Calculated properties

PBEsol, at 300 K with vibrations predicts that Ag3Tl7 (P63mc) has a volume at 300 K with vibrations by PBEsol of 25.58 Å³ per atom.

r²SCAN predicts that SrMgSbH (P3m1) has a net moment of 0.00 μB per atom.

r2SCAN, from the Fermi surface predicts that KCu2S2 (I4/mmm) has a mean plasma frequency of 2.56 eV.

r2SCAN+rVV10 gives YInTeSe (R3m) a mean electron mass of 0.71 electron masses.

HSE06 gives CsBi2ClF6 (C2/m) a calculated least direct gap of 5.96 eV.

r²SCAN gives Li2PdH3 (R-3m) an energy of formation of -0.34 eV per atom.

r2SCAN+rVV10 predicts that Pb2CdO2I2 (C2/m) has a density of 7.59 g/cm³, an energy above competing phases of -15 meV/atom and a cohesive energy of 3.41 eV/atom.

r²SCAN gives Pd3Be2 (I4/mmm) a density of 9.44 g/cm³, an energy above competing phases of -7 meV/atom, a cohesive energy of 4.53 eV/atom and a states at Fermi level of 0.25 per eV per atom.

PBE predicts that Ta2B2O7(C2O4) (Cm) has a density of 3.16 g/cm³, an energy above competing phases of 66 meV/atom and a cohesive energy of 6.81 eV/atom.

r²SCAN predicts that Ca3Al2Si4 (P-62m) has a net moment of 0.00 μB per atom.

r2SCAN+rVV10 gives Ba2CdTe3 (Pnma) a net moment of 0.00 μB per atom.

r²SCAN gives CsTi4Cu2Bi2 (P4/mmm) a largest atomic moment of 0.95 μB, a magnetisation of 0.00 T, a size of the spin polarisation at Fermi level of 0.0 % and a lead of parallel spins over the best other order of -2 meV per magnetic atom.